Simulation summary

Ru (P63/mmc), interstitial C by PBEsol (remark: not checked against measurements) => defect formation energy relative to the lowest-energy C site 0.00 eV
one Cr atom on a free-standing pristine TiS2 monolayer with the octahedral 1T structure by rev-vdW-DF2 on r2SCAN+rVV10 geometries (remark: the same calculation in r2SCAN+rVV10 missed its lab check) => adsorption energy at the most stable site, relative to the isolated atom (positive = bound) 3.47 eV, energy at the penetration transition state, referenced to the free atom -1.65 eV
a single Ru adatom at a close-packed step of Rh(100) by PBEsol (remark: the same calculation in r2SCAN+rVV10 missed its lab check on metal adatoms; functionals disagree on its spin) => energy change on adsorbing a free atom at the step's foot (negative if bound) -6.805 eV
wurtzite-type ZnO with sodium substituted on 8.33% and gallium on 8.33% of the cation sites, stress-free, one quasi-random Zn40Na4Ga4O48 cell, single domain by LDA (remark: the same calculation in r2SCAN+rVV10 missed its lab check) => d33 14.3 pm/V, d31 -6.6 pm/V, d15 -13.7 pm/V, d33,f of a substrate-clamped film along the c axis 6.98 pm/V
the gas-phase silylation Nb(CH3)3Cl2 + SiH4 → Nb(SiH3)(CH3)2Cl2 + CH4 by ωB97M-V//ωB97X-D3(BJ) (remark: not checked against measurements) => molar reaction enthalpy ΔrH at T = 298 K -19.4 kJ/mol, Gibbs free energy of the products relative to the reactants at 100 °C and 1 bar -16.5 kJ/mol, Gibbs free energy of the products relative to the reactants at 200 °C and 1 bar -16.5 kJ/mol, Gibbs free energy of the products relative to the reactants at 300 °C and 1 bar -16.5 kJ/mol, Gibbs free energy of the products relative to the reactants at 400 °C and 1 bar -16.6 kJ/mol
bare Mo(110), iodoethane adsorbed, 1.12 nm² cell by transition-state theory on optB88-vdW//r2SCAN+rVV10 (remark: not checked against measurements) => Arrhenius activation energy of molecular desorption at 250 °C 1.32 eV, 150 °C rate constant for desorption as the intact molecule, as log10(k/s⁻¹) 0.5, 250 °C rate constant for desorption as the intact molecule, as log10(k/s⁻¹) 3.5, 350 °C rate constant for desorption as the intact molecule, as log10(k/s⁻¹) 5.5, 450 °C rate constant for desorption as the intact molecule, as log10(k/s⁻¹) 7.0
reduced-density amorphous InGaZnO4 (ρ = 5.53 g cm⁻³), O atom (bonded to 1 In, 1 Ga and 2 Zn; 2.57 Å from the defect) at an O vacancy (charge 0; the missing O was bonded to 3 In and 1 Zn; nearest metals In at 1.7 Å, Zn at 2.0 Å, In at 2.5 Å, In at 2.9 Å and In at 2.9 Å) by LAK on r2SCAN geometries (remark: such values missed their lab check; a learned potential made the glass) => NQCC C_Q for ¹⁷O -2.87 MHz
AlMe3 adsorbed on bare CoSi2(111), ending in a Si-Co-Si trilayer, coverage 0.91 per nm², reacted: split into AlCH3 (on Co and Si) and 2 × CH3 (on Si), 2 Al-C bonds opened by vdW-DF2 (remark: not checked against measurements; counts from the monomer, though the vapour can be largely dimers; other products may be lower) => E_ads for reactive adsorption from the gas phase (negative if exothermic) -1.75 eV